DFT results

V3Ru2 (P4/mmm) by r²SCAN+rVV10 => DOS near E_F (about ±0.2 eV) 1.053 states/eV per atom
TiIrRhAl (Imm2) by PBEsol => Debye temperature (elastic) 446.4 K
1T-PdSe2, (11-20) slab, 7.5 Å film by LDA => DOS near E_F (about ±0.2 eV) 0.456 states/eV per atom
Nb4Mo5 (P-3m1) by r²SCAN => cell parameter a 4.530 Å, lattice constant c 8.393 Å
Cu6Zn (R-3, rhombohedral), Cd substituting for Zn (Cd_Zn), 1 in 4 by r²SCAN => DOS near E_F (about ±0.4 eV) 0.289 states/eV per atom
UCuSb2 (P4/nmm), (101) surface, 7.8 Å film by PBEsol+SOC => workfunction 4.39 eV
Ni2In3 (P-3m1, trigonal), Au substituting for Ni (Au_Ni), 1 in 12 by r²SCAN => substitutional energy 0.17 eV
RhPdCuAl (F-43m, cubic), neutral Al-on-Rh antisite (Al_Rh), 32-atom cell, from the pure elements by HSE06 (remark: doubtful: it includes the strain energy of another functional's geometry) => defect formation energy 1.18 eV
BiNbO4 (I41/a), (101) surface, 9.6 Å film by PBEsol => E_vac − E_VBM 6.00 eV
CsLaPbF6 (P3, trigonal), neutral F vacancy (V_F) (8-fold site), 27-atom cell by r²SCAN => total magnetic moment per cell 1 μB, highest spin moment of any atom 0.119 μB
AgInSeO5 (C2/c, monoclinic), neutral Se vacancy (V_Se), 32-atom cell by r²SCAN (remark: doubtful: two programs disagree under PBEsol) => total magnetic moment per cell 1.999 μB
TiMoSe2Te2 (P3m1, trigonal) by LDA => DOS near E_F (about ±0.4 eV) 0.504 states/eV per atom
Rb2CdSnCl6 (R-3) by HSE06 => computed largest spacing between adjacent energy levels near the Fermi level 2.976 eV, computed energy of the lowest unoccupied state relative to the highest occupied state 2.976 eV
ScMnAsO (P4/nmm, tetragonal), neutral O vacancy (V_O), 32-atom cell by r²SCAN (remark: doubtful) => total magnetic moment per cell 28.84 μB
MgCd3O4 (Cmmm), neutral H interstitial, 32-atom cell, from the pure elements by PBEsol => defect formation energy 0.64 eV
USiSe (I4/mmm, tetragonal), (100) slab, 3.9 Å film by r²SCAN => net magnetic moment μ 0.66 μB per atom
Ni6Ge2Si (P-62m, hexagonal), (10-10) slab, 5.6 Å film by PBEsol => DOS near E_F (about ±0.2 eV) 0.654 states/eV per atom
SnPtSe4 (C2/m, monoclinic), S substituting for Se (S_Se) (next to 2 Pt and 1 Sn), 1 in 24 by r²SCAN+D3(BJ) => cell parameter a 11.78 Å, lattice constant b 3.766 Å, lattice constant c 6.494 Å, average bond length at the dopant site (3 nearest neighbors) 2.474 Å, volumetric strain based on volume per atom -0.441 %
Ga4Al3P2As5 (R3m, rhombohedral), Si substituting for Ga (Si_Ga) (site 3 of 4), 1 in 12 by r²SCAN => substitutional energy 1.81 eV
PuIn (P4/mmm, tetragonal) by r²SCAN => ΔE_f -0.47 eV/atom
AuIn2 (I4/mcm, tetragonal) by LDA (remark: doubtful) => DOS near E_F (about ±0.4 eV) 0.321 states/eV per atom
Ru4RhAl5, (110)-oriented film, about 9 Å thick ({310} on the underlying cubic axes), with Ga for the outermost Al by optB88-vdW => DOS near E_F (about ±0.2 eV) 0.850 states/eV per atom
GaAl2P2Sb (Cm), (010) surface, 10.0 Å film by r²SCAN+SOC => computed E_gap 1.14 eV
Ti3Pt2NiAl3 (P-62m, hexagonal) by PBEsol => volume per atom 14.9 Å3/atom